Simulation summary

AlN(10-10), with one NH2 on each top Al and one H on each top N, after adsorbing 8.6 HF per nm² (0.93 nm² cell) was studied in r2SCAN+rVV10 (remark: a rebuilt layer, which a real surface needn't reach), where its mean Bader charge before the modification (lifted surface Al bonded to 3 F of the added atoms) equals 2.51 e and its mean Bader charge after the modification (lifted surface Al bonded to 3 F of the added atoms) equals 2.60 e.
initially bare bixbyite In2O3(111), after replacing 3.4 O per nm² by 2 Cl each (1.78 nm² cell) was studied in r2SCAN+rVV10 (remark: a rebuilt layer, which a real surface needn't reach), where its mean Bader charge before the modification (surface In bonded to 2 Cl of the added atoms) equals 1.91 e, its mean Bader charge after the modification (surface In bonded to 2 Cl of the added atoms) equals 1.89 e, its mean length of the intact back bonds to O before the modification (surface In bonded to 2 Cl of the added atoms) equals 2.179 Å and its mean length of the intact back bonds to O after the modification (surface In bonded to 2 Cl of the added atoms) equals 2.173 Å.
initially unpassivated nickel (111) surface with sulfur adsorbed to an areal density of 14.4 atoms/nm² (0.62 nm² cell) was studied in r2SCAN+rVV10 (remark: a rebuilt layer, which a real surface needn't reach), where its mean Bader charge before the modification (lifted surface Ni bonded to 3 S of the added atoms) equals -0.04 e, its mean Bader charge after the modification (lifted surface Ni bonded to 3 S of the added atoms) equals 0.43 e, its mean length of the intact back bonds to Ni before the modification (lifted surface Ni bonded to 3 S of the added atoms) equals 2.450 Å and its mean length of the intact back bonds to Ni after the modification (lifted surface Ni bonded to 3 S of the added atoms) equals 2.610 Å.
Within r2SCAN+rVV10, Si0.5Ge0.5(100)-(2×1), with one H on each dimer atom, after adsorbing 3.3 HCl per nm² (1.23 nm² cell) (remark: a rebuilt layer, which a real surface needn't reach; one random arrangement of the alloy) is found to have a mean Bader charge before the modification (lifted surface Si bonded to 3 Cl of the added atoms) of 0.86 e, a mean Bader charge after the modification (lifted surface Si bonded to 3 Cl of the added atoms) of 2.24 e, a mean length of the intact back bonds to Ge before the modification (lifted surface Si bonded to 3 Cl of the added atoms) of 2.444 Å and a mean length of the intact back bonds to Ge after the modification (lifted surface Si bonded to 3 Cl of the added atoms) of 2.378 Å.